Simulation summary

tetragonal lutetium iron cobalt carbide Lu4FeCo3C4 [P4_2/mmc, #131] by r2SCAN => modulus of elasticity in shear 75 GPa, Young's modulus of elasticity 191 GPa
Cs2SbH [I4mm] by r2SCAN+rVV10 => modulus of elasticity in shear 3 GPa, Young's modulus of elasticity 8 GPa